Compound & Space group & Method & Formation energy [eV per atom] \\
\hline
Co2 Te2 Y5 & Cmcm, #63 & r2SCAN & -0.78 \\
ordered Sn0.5Ge0.5O2 & Cmmm, #65 & r2SCAN & -1.79 \\